Simulation summary

Q: What does r²SCAN on HSE06 geometries give for the B-vacancy pair (B_Ga–V_Ga) in zinc blende GaAs (space group F4̄3m) (charge -1, spin 1, about Cs symmetry, nucleus: As with 1 B at 2.16 Å and 3 Ga at 2.49 Å, 3.56 Å from the atom with the most spin)?
A: The arsenic-75 quadrupolar coupling constant CQ is 28.9 MHz and the Voronoi spin population of the atom is 0.028 electrons.